1. double perovskite BiNdSr2O6, at 300 K: r²SCAN median free path ℓ of the phonons that carry heat 30 nm, median group speed of heat-conducting phonon modes 2.7 km/s, median phonon scattering time for heat-carrying modes 8.1 ps
2. SrCaIn4O8 [R3m], at 300 K: r²SCAN median free path ℓ of the phonons that carry heat 68 nm, median group speed of heat-conducting phonon modes 2.5 km/s, median phonon scattering time for heat-carrying modes 22 ps